DFT results

Mg4Mn4Si3Ge (I4mm) by HSE (remark: not the ground state) => mean density of states in a window of roughly ±0.4 eV centred on EF 0.281 states/eV per atom, spin polarisation in the vicinity of the Fermi level -17.43 %, max. atomic spin moment ms 4.162 μB
orthorhombic MoS2Se6TiW2 (Pmm2) by GFN1-xTB (tight binding) (remark: doubtful: it relaxed to a cell whose proportions differ from the given one's by over 8%) => mean density of states in a window of roughly ±0.4 eV centred on EF 0.419 states/eV per atom, largest normal-mode wavenumber at the simulation cell's Brillouin-zone center 356.3 cm⁻¹
tetragonal AlGe5Ni4Ru2 (I4/mmm) by r2SCAN+rVV10 => mean density of states in a window of roughly ±0.4 eV centred on EF 0.359 states/eV per atom
orthorhombic Ag2BiCs (Pmmn), in the unit cell of CsNa2Bi by HLE17 => mean density of states in a window of roughly ±0.4 eV centred on EF 0.148 states/eV per atom
rhombohedral AlB6N4P3 (R3m), +3% equibiaxial strain in (0001) by GFN1-xTB (tight binding) => mean density of states in a window of roughly ±0.4 eV centred on EF 0.021 states/eV per atom, elastic strain energy 22.91 meV atom⁻¹, average in-plane normal stress (+ tensile, − compressive) 12.53 GPa
A15 Nb3Pt by DFT-LDA => mean density of states in a window of roughly ±0.4 eV centred on EF 1.072 states/eV per atom
SnGe7C4 (P3m1), +1% uniaxial strain along [11-20] by GFN1-xTB (tight binding) (remark: doubtful: the cells may differ in a second way, such as a distortion that only some of them made, so their differences needn't come from the stated change) => mean density of states in a window of roughly ±0.4 eV centred on EF 0.110 states/eV per atom, elastic strain energy 0.345 meV atom⁻¹, longitudinal stress in uniaxial tension (+) or compression (−) 1.329 GPa
hexagonal B4HfSc (P6/mmm), superlattice period 2 + 2 by DFT-LDA => mean density of states in a window of roughly ±0.4 eV centred on EF 0.208 states/eV per atom
tetragonal ordered Zr0.5Ti0.5Au4 (P4/m) by BEEF-vdW => mean density of states in a window of roughly ±0.4 eV centred on EF 0.650 states/eV per atom, largest normal-mode wavenumber at the simulation cell's Brillouin-zone center 188.7 cm⁻¹, mixing energy relative to TiAu4 and ZrAu4 in the I4/m structure 0.338 meV atom⁻¹
HfTa4Mo (P-1) by N12 => mean density of states in a window of roughly ±0.4 eV centred on EF 1.193 states/eV per atom
La6Zn4AlSi (I4/mmm) by OFR2 => mean density of states in a window of roughly ±0.4 eV centred on EF 0.855 states/eV per atom
monoclinic ordered ReS1.25Se0.75 (Cm) by rVV10 (remark: doubtful: the cells may differ in a second way, such as a distortion that only some of them made, so their differences needn't come from the stated change) => mean density of states in a window of roughly ±0.4 eV centred on EF 0.330 states/eV per atom
CrHfAs2 (P-3m1), +2% biaxial strain in the (0001) plane by N12 => mean density of states in a window of roughly ±0.4 eV centred on EF 0.537 states/eV per atom, max. atomic spin moment ms 2.237 μB, elastic strain energy 6.521 meV atom⁻¹, average in-plane normal stress (+ tensile, − compressive) 3.085 GPa
monoclinic CdSe2Sn (C2/m) by HISS => mean density of states in a window of roughly ±0.4 eV centred on EF 0.117 states/eV per atom
orthorhombic Mn2NbV (Cmmm) by HSE => mean density of states in a window of roughly ±0.4 eV centred on EF 0.234 states/eV per atom
orthorhombic Ag5Cr (Cmmm) by HSE => mean density of states in a window of roughly ±0.4 eV centred on EF 0.224 states/eV per atom, max. atomic spin moment ms 4.285 μB
cubic InNi4Sn7 (P-43m) by r²SCAN (remark: doubtful) => mean density of states in a window of roughly ±0.4 eV centred on EF 0.393 states/eV per atom, mixing energy relative to NiSn2 and NiIn2 in the Fm-3m structure -16.39 meV atom⁻¹
monoclinic ordered Au2Sn0.5Si0.5Bi2 (Pm) by HISS => mean density of states in a window of roughly ±0.4 eV centred on EF 0.285 states/eV per atom
tetragonal Cu3SbSe4 (I-42m) by r²SCAN => mean density of states in a window of roughly ±0.4 eV centred on EF 0.333 states/eV per atom
NbS (P-6m2) by MS-PBEl => mean density of states in a window of roughly ±0.4 eV centred on EF 0.598 states/eV per atom
ZrVB4 (P6/mmm), 2 + 2 superlattice by r²SCAN => mean density of states in a window of roughly ±0.4 eV centred on EF 0.255 states/eV per atom
monoclinic Ag5Sn (P2/m) by MS2 => mean density of states in a window of roughly ±0.4 eV centred on EF 0.294 states/eV per atom
orthorhombic Cd3Pd3Zn2 (Immm) by r²SCAN => mean density of states in a window of roughly ±0.4 eV centred on EF 0.265 states/eV per atom, largest normal-mode wavenumber at the simulation cell's Brillouin-zone center 186.6 cm⁻¹
La3YSc4Sb4 (I4mm) by HISS => mean density of states in a window of roughly ±0.4 eV centred on EF 0.615 states/eV per atom
monoclinic HfPt10Ta (C2/m), -3% equibiaxial strain in (001) by HSE => mean density of states in a window of roughly ±0.4 eV centred on EF 0.521 states/eV per atom, average in-plane normal stress (+ tensile, − compressive) -9.329 GPa
orthorhombic CaMgSn (Pnma) by HSE => mean density of states in a window of roughly ±0.4 eV centred on EF 0.091 states/eV per atom
monoclinic ordered Mg0.6Cd0.4 (C2/m) by rMS-RPBEl => mean density of states in a window of roughly ±0.4 eV centred on EF 0.341 states/eV per atom
rhombohedral NbTa2V3 (R-3m) by TPSS => mean density of states in a window of roughly ±0.4 eV centred on EF 1.135 states/eV per atom
tetragonal NbRu6Si4W (I4/mmm), -1% axial strain in the [001] direction by r²SCAN => mean density of states in a window of roughly ±0.4 eV centred on EF 0.447 states/eV per atom, elastic strain energy 1.180 meV atom⁻¹, longitudinal stress in uniaxial tension (+) or compression (−) -3.301 GPa
tetragonal Al5Pd (I4/mcm) by HSE => mean density of states in a window of roughly ±0.4 eV centred on EF 0.215 states/eV per atom
rock salt titanium(III) nitride (Fm-3m) by DFT-LDA => mean density of states in a window of roughly ±0.4 eV centred on EF 0.393 states/eV per atom
orthorhombic Co2Ge2Lu (Fmmm) by HSEsol => mean density of states in a window of roughly ±0.4 eV centred on EF 0.248 states/eV per atom